Computed values

Task: estimate the r²SCAN result for a neutral Zn monovacancy (V_Zn) in ZnFrAs [No. 194] (24-atom cell).
Answer: mean outward relaxation of the nearest neighbours around the defect 0.064 Å and maximum host-atom displacement 0.103 Å

Task: estimate the r²SCAN result for a neutral Pt vacancy in CaYPt2 [P4/mmm] (32-atom cell).
Answer: mean outward relaxation of the nearest neighbours around the defect -0.002 Å and maximum host-atom displacement 0.055 Å

Q: What does r²SCAN give for a neutral Mn vacancy in TiMnO4 [P21/c] (36-atom cell)?
A: The mean outward relaxation of the nearest neighbours around the defect is 0.117 Å and the maximum host-atom displacement is 0.217 Å.

Q: What does r²SCAN give for a neutral Pt monovacancy (V_Pt) (site 2 of 3) in CuPt4Y2Ge3 [No. 115] (30-atom cell)?
A: The mean outward relaxation of the nearest neighbours around the defect is -0.204 Å and the maximum host-atom displacement is 0.210 Å.

Q: What does r²SCAN give for a neutral Se monovacancy (V_Se) (site 6 of 6) in ZnCd5Se6 [No. 156] (36-atom cell)?
A: The mean outward relaxation of the nearest neighbours around the defect is 0.053 Å and the maximum host-atom displacement is 0.894 Å.

Q: What does r²SCAN give for a neutral Rb monovacancy (V_Rb) in FeRbSe2 [No. 15] (32-atom cell)?
A: The mean outward relaxation of the nearest neighbours around the defect is 0.033 Å and the maximum host-atom displacement is 0.177 Å.

Q: What does r²SCAN give for a neutral Pt vacancy (next to 2 Au and 10 Pt) in Pt3Au [Pmmm] (32-atom cell)?
A: The mean outward relaxation of the nearest neighbours around the defect is -0.051 Å and the maximum host-atom displacement is 0.112 Å.

Q: What does r²SCAN give for a neutral Zn vacancy in Sr4Zn [Pm-3m] (35-atom cell)?
A: The mean outward relaxation of the nearest neighbours around the defect is -0.048 Å and the maximum host-atom displacement is 0.048 Å.

Q: What does r²SCAN+D3(BJ) give for a neutral In monovacancy (V_In) (site 7 of 7) in ordered In0.875Ga0.125Se [No. 156] (48-atom cell)?
A: The mean outward relaxation of the nearest neighbours around the defect is -0.772 Å and the maximum host-atom displacement is 1.360 Å.

Q: What does HSE06 give for a neutral Se monovacancy (V_Se) in ordered Cd0.5Zn0.5Se0.5Te0.5 [No. 160] (28-atom cell)?
A: The mean outward relaxation of the nearest neighbours around the defect is 0.118 Å and the maximum host-atom displacement is 1.140 Å.

Task: estimate the r²SCAN result for a neutral Pt monovacancy (V_Pt) in InPt3 [No. 194] (24-atom cell).
Answer: mean outward relaxation of the nearest neighbours around the defect -0.047 Å and maximum host-atom displacement 0.131 Å

Task: estimate the r²SCAN result for a neutral O monovacancy (V_O) in ZnLaSbO [No. 166] (32-atom cell).
Answer: mean outward relaxation of the nearest neighbours around the defect 0.143 Å and maximum host-atom displacement 0.172 Å